Calculations on cubic Nb1 Ta1 (Pm-3m, No. 221) with DFT-PBE (remark: doubtful: it includes the strain energy of another functional's geometry) yield an enthalpy of mixing ΔH_mix with respect to pure Im-3m niobium and Im-3m tantalum of 0.480 meV per atom.